With rev-vdW-DF2, we obtain for the CH2N(CH2)NH2 adsorbate on Cu(111) a shortest C–Cu bond length between adsorbate and surface of 2.08 angstrom, a shortest N–Cu bond length between adsorbate and surface of 2.13 angstrom, a d(C–N) in the adsorbate of 1.42 angstrom and a N–N bond length in the adsorbate of 1.43 angstrom. Calculations on wurtzite GaN with Zn on 33.3% of the cation sites and Nb on 16.7% of the cation sites (stress-free, one quasi-random Ga24Zn16Nb8N48 cell, single domain) with DFT (LDA) (remark: not checked against measurements) yield an elastic tensor component C11 of 284 GPa, an elastic tensor component C12 of 136 GPa, an elastic tensor component C13 of 112 GPa, an elastic tensor component C33 of 251 GPa and an elastic tensor component C44 of 66 GPa. With rev-vdW-DF2 with HSE06 band edges, we obtain for a Mg_i center in monoclinic zirconium oxide (with the pure elements as reservoirs) (remark: a lower state may be missing; not checked against measurements) a midgap formation energy of -0.72 eV and a most stable charge state with the Fermi level at midgap of 2 e. Calculations on tetragonal SrZn2Ge2 in I4/mmm, tetragonal (r2SCAN structure) with LAK + Boltzmann transport with a constant mean free path (remark: not checked against measurements) yield an orbital contribution to the transverse MR ratio (3-axis avg., B·λ = 100 T·nm) of 4.3 %, an orbital contribution to the transverse MR ratio (3-axis avg., B·λ = 1000 T·nm) of 98 %, an orbital Δρ_∥/ρ_0 averaged over three axes at Bℓ = 100 T·nm of 2.0 % and an orbital Δρ_∥/ρ_0 averaged over three axes at Bℓ = 1000 T·nm of 23 %. Calculations on the tantalum–bismuth neutral-atom pair in isolation (lowest electronic state found, relative to the separate atoms) with scalar-relativistic Hartree-Fock (remark: not checked against measurements) yield a pair interaction energy at an interatomic distance of 1 Å of 359.0 eV and a pair interaction energy at an interatomic distance of 1.1 Å of 233.9 eV. Calculations on PCl3/Si(100)-p(2×2), clean surface with buckled dimers (coverage 0.85 per nm², intact) with r2SCAN+rVV10 (remark: at best metastable, as a reacted form is lower in r2SCAN+rVV10) yield a sum of the net atomic Bader charges over the adsorbate of -0.19 e and a VL shift upon adsorption of -0.54 eV. With ωB97M-V/C-PCM//B3LYP-D4, we obtain for HF-mediated Si–N bond breaking with H3O⁺ participation in the Si(NHSiH3)2F-NHSiH3 cluster model of SiN_x in aqueous media (3 further explicit waters, etchant at 1 mol/L, its parts already together, associative path) (remark: this method missed its lab check; ωB97M-V's Si-N barriers are far below those from measured etch rates) a largest free energy barrier at 25 °C measured from the reactants or any preceding minimum of 37.3 kJ/mol and a log10 of the Eyring rate constant per bond (s⁻¹) at 25 °C and 1 M preassociated etchant of 6.3. With DFT-r2SCAN, we obtain for titanium at the coincidence-lattice interface of copper (111) with the nitrogen-terminated (0001) face of WC-type TaN (substituting for Cu 0.3 Å from the interface plane, one solute atom per 0.66 nm², matched at 4:3 surface cells, rotated by 30°, TaN strained by -0.6% and -0.6%) (remark: not checked against measurements; an idealized interface, with no sites tried inside the TaN; the two sides sheared, so it depends on the coverage) a segregation energy ΔE_seg from a bulk Cu substitutional site (negative if bound) of -3.12 eV. Calculations on the gas-phase reaction Mo(NMe2)4 + HF → MoF(NMe2)3 + HNMe2 with transition-state theory on PBE0-D3(BJ)//ωB97M-V (remark: not checked against measurements; the saddle lies below the separated products; the reactants first form a complex; a lower saddle may have been missed; the barrier from the reactants' complex may be much higher) yield a log10 of the effective first-order rate constant in s⁻¹ for 100 Pa of coreactant at 300 °C of 6.4 and a log10 of the effective first-order rate constant in s⁻¹ for 100 Pa of coreactant at 400 °C of 5.9. With HSE06 on r2SCAN+rVV10 geometries, we obtain for polar orthorhombic (Pca21) ZrO2 with Sc on 12.5% of the cation sites and compensating vacancies on 3.12% of the O sites (stress-free, one quasi-random Zr28Sc4O62 cell, lowest unconstrained path found for polarization reversal in 32 formula units) (remark: the polar phase is strongly distorted) a calculated bandgap energy (at the transition state) of 5.3 eV. Calculations on the gas-phase dipolar dissociation e⁻ + TiCl(NH3) → TiCl⁻ + NH3⁺ + e⁻ with r2SCAN-D4//ωB97X-D3(BJ) (remark: not checked against measurements; a ground state's spin is unsure) yield a thermochemical onset at 0 K of 10.18 eV. Calculations on a Ni_Ga center in monoclinic ordered Ga0.125Al0.875N in Cm, monoclinic (an ordered alloy, in the growth that favours it most, with chemical potentials relative to the elements of -0.66 eV for Ni and -0.27 eV for Ga) with r2SCAN with HSE06 band edges (remark: the defect may not keep this charge in a larger cell; an unsure finite-size correction; not checked against measurements) yield a formation energy E_f of the defect with charge +3 for a Fermi level at the top of the valence band of 3.10 eV. Calculations on the reaction OMe* + aniline → NHPh* + MeOH on alpha-cristobalite SiO2(101) with 4.9 surface OCH3 sites/nm² (1.63 nm² cell, gas at 10 Pa) with transition-state theory on HSE06-D3(BJ)//r2SCAN+rVV10 (remark: r2SCAN+rVV10 missed its lab check on sticking probabilities) yield a log10 of the net rate per site in s⁻¹ at 150 °C, ignoring competing reactions of -18.7, a log10 of the net rate per site in s⁻¹ at 250 °C, ignoring competing reactions of -15.6, a log10 of the net rate per site in s⁻¹ at 350 °C, ignoring competing reactions of -13.4 and a log10 of the net rate per site in s⁻¹ at 450 °C, ignoring competing reactions of -11.9. Calculations on a Zn atom (neighbours O at 1.90, 1.91 and 1.96 Å; H at 1.71 Å; nearest metal Zn at 3.01 Å; 1.71 Å from the defect) at an O vacancy holding two H (charge +1; as two H on metals; the missing O was bonded to 4 Zn; nearest metals Zn at 1.8 Å, Zn at 1.9 Å, Zn at 2.3 Å, Zn at 2.4 Å and Zn at 3.1 Å) in amorphous In-Zn-O with In:Zn = 1:5 with LAK on r2SCAN geometries (remark: a learned potential made the glass; the structure isn't a minimum in HSE06; the isotropic part lacks core polarization; this form is never the stable one in HSE06) yield an a_iso(⁶⁷Zn) of -15.5 MHz, a ⁶⁷Zn hyperfine tensor eigenvalue closest to zero of 0.3 MHz, a ⁶⁷Zn hyperfine coupling A_yy (intermediate-magnitude principal value) of -18.3 MHz and a principal ⁶⁷Zn hyperfine coupling constant of largest magnitude of -28.4 MHz. Calculations on the aqueous conversion of [Ru(P2O7)(H2O)4]⁻ (octahedral, doublet, ligand bound by 2 phosphoryl O) to [Ru(HP2O7)(OH)(H2O)3]⁻ (octahedral, doublet, ligand bound by 2 phosphoryl O, protonated at phosphoryl O) (balanced by liquid water; ligand, in any protonation state: pyrophosphate) with PBE0-D3(BJ)/SMD//B3LYP-D4 with no outer waters (remark: not checked against measurements) yield a Gibbs energy change under standard-state conditions at 25 °C of -4.2 kJ/mol. Calculations on the reaction Ru(acac)2(CO)2* + H* → Ru(acac)(CO)2* + Hacac* on Ru(10-15) (Hacac: acetylacetone (enol), acac: acetylacetonate) with r2SCAN+rVV10//rev-vdW-DF2 (remark: this method puts whole depositions too far uphill) yield an energy change of the surface reaction, each species adsorbed on its own of -2.18 eV.